Simulation summary

baddeleyite-type hafnium dioxide, N–Sn complex (N_{i}–Sn_{Hf}), charge +1, atom: O with 1 N at 1.46 Å, 2 Hf at 2.13 to 2.21 Å and 1 Sn at 2.38 Å, 1.5 Å from the defect
functional: PBEsol ΔSCF on r²SCAN geometries
remark: such values missed their lab check
O 1s core-level shift relative to the same site in the perfect crystal: 2.28 eV
O 1s binding energy minus its site-averaged value in the defect-free lattice: 2.04 eV

amorphous In-Ga-Zn-O (In:Ga:Zn = 2:1:2), Zn atom (neighbours O at 1.98, 1.99, 2.06 and 2.08 Å; nearest metal Zn at 2.82 Å; 4.18 Å from the defect) at an O vacancy with one H 3.8 Å away (charge 0; as H on metal; the missing O was bonded to 2 In and 1 Zn; the metals nearest to the vacant site are Zn at 1.6 Å, Ga at 1.8 Å, Zn at 2.2 Å, Zn at 3.1 Å and In at 3.1 Å)
functional: DFT (r2SCAN)
remark: a learned potential made the glass; this form is never the stable one in HSE06
integrated s spin density within the atom's PAW sphere: 0.006 electrons
p spin population ρ_p inside the atom's PAW sphere: 0.003 electrons
l = 2 spin population in the atom's PAW augmentation sphere: 0.001 electrons

W(110) (clean surface), surface W atom (bonded to 10 W, and to N of the adsorbate; 0.2 Å above the adsorbate-free surface's top heavy atom; one of 3 alike) beside reacted Mo(NtBu)2(NMe2)2 (split into C10H24MoN3 (on W) and C2H6N (on W)), at a coverage of 0.67/nm²
functional: r²SCAN+rVV10
remark: other products may be lower
smallest bonded W–W distance: 2.69 Å
longest W–W bond: 3.24 Å
W–N bond length to the adsorbate: 2.13 Å

the gas-phase protolysis NbF5 + CH3CH2OH → Nb(CH3CH2O)F4 + HF
functional: ωB97X-D3(BJ)
molar activation entropy from infinitely separated reactants along the singlet reaction path at 1 bar and 298 K: -166.6 J/(mol K)
ZPE(TS) − ΣZPE(isolated reactants) for the singlet path: -2.9 kJ/mol